Calculated properties

* AlLiO2 in No. 194: SevenNet-0 (machine-learned potential) relative energy vs. the P3m1 polymorph -26.28 meV per atom
* Ti2BiNaO6 in No. 146, +1.6% [0001] uniaxial strain: r²SCAN (remark: without LO-TO splitting) top zone-centre optical mode 813 cm^-1